Calculated properties

Formula, Space group, Functional, Result
Zr4W, I4/m, PET-OMat-S (machine-learned potential), modulus of rigidity (Hill average) 23.89 GPa; Young's modulus E in the Hill approximation 65.69 GPa; elastic constant C11 114.4 GPa; elastic constant C12 71.36 GPa; elastic constant C13 69.89 GPa; elastic constant C33 140.6 GPa
chalcopyrite ZnGeSb2, I-42d, PET-OMAD-S+D3(BJ) (machine-learned potential), modulus of rigidity (Hill average) 24.84 GPa; Young's modulus E in the Hill approximation 64.77 GPa; elastic constant C11 75.83 GPa; elastic constant C12 44.86 GPa; elastic constant C13 44.52 GPa; elastic constant C33 76.03 GPa
Ba3Sr2N2S2, Cm, HSE06, modulus of rigidity (Hill average) 16.34 GPa; Young's modulus E in the Hill approximation 43.26 GPa; maximum zone-centre phonon frequency ω_max of the modelled cell 355.6 1/cm; Sr5N2S2–Ba5N2S2 mixing energy (C2/m endmembers as reference) 13.3 meV per atom; Poisson's ratio (Hill) 0.324; polycrystalline longitudinal sound velocity 3.761 km s⁻¹
Mg3Zn3S2Te3Se, Cm, PBEsol, modulus of rigidity (Hill average) 17.57 GPa; Young's modulus E in the Hill approximation 47.20 GPa; maximum zone-centre phonon frequency ω_max of the modelled cell 326.8 1/cm; Mg3Zn3S2Te4–Mg3Zn3S2Se4 mixing energy (Cm endmembers as reference) 15.54 meV per atom; Poisson's ratio (Hill) 0.343; polycrystalline longitudinal sound velocity 4.168 km s⁻¹
Sn7Ge3PbSi, P3m1, PET-MAD-S 1.6 (machine-learned potential), modulus of rigidity (Hill average) 22.41 GPa; Young's modulus E in the Hill approximation 57.91 GPa; elastic constant C11 80.29 GPa; elastic constant C12 32.03 GPa; elastic constant C13 27.04 GPa; elastic constant C33 84.95 GPa
SrCa3Pt6Zn2, R3m, PET-MAD-S 1.6 (machine-learned potential), modulus of rigidity (Hill average) 53.42 GPa; Young's modulus E in the Hill approximation 137.8 GPa; maximum zone-centre phonon frequency ω_max of the modelled cell 254.2 1/cm; Ca2Pt3Zn–Sr2Pt3Zn mixing energy (R-3m endmembers as reference) 5.429 meV per atom; Poisson's ratio (Hill) 0.290; polycrystalline longitudinal sound velocity 4.043 km s⁻¹
Ga4Te3Se3, P1, PET-OMat-S (machine-learned potential), modulus of rigidity (Hill average) 16.33 GPa; Young's modulus E in the Hill approximation 39.28 GPa; maximum zone-centre phonon frequency ω_max of the modelled cell 259.0 1/cm; Ga2Se3–Ga2Te3 mixing energy (Cc endmembers as reference) 1.646 meV per atom; Poisson's ratio (Hill) 0.203; polycrystalline longitudinal sound velocity 2.968 km s⁻¹
Ga4PAs2Sb, Amm2, GFN1-xTB (tight binding), "modulus of rigidity (Hill average) 29.36 GPa; Young's modulus E in the Hill approximation 75.50 GPa; Poisson's ratio (Hill) 0.286; HV (empirical estimate) 4.433 GPa; polycrystalline longitudinal sound velocity 4.486 km s⁻¹; speed of sound (shear waves, polycrystal) 2.456 km s⁻¹"